Calculated properties

Crystal & Space group & Case & Functional & Result \\
\hline
ZnSeO₄ & I4₁/a & - & DFT (r2SCAN) & calculated direct band gap 3.338 eV \\
MgS & P3m1 & - & hybrid DFT (HSE06) & calculated direct band gap 4.527 eV \\
Sr3Sb2P & P-62m & +3.6% shear strain between [1-100] and [11-20] & hybrid DFT (HSE06) & calculated direct band gap 1.361 eV; strain-induced change in total energy 2.707 meV/atom; σ_shear 0.702 GPa \\
Hf4ZrSe10 & - & sheet & HISS+SOC & calculated direct band gap 2.293 eV \\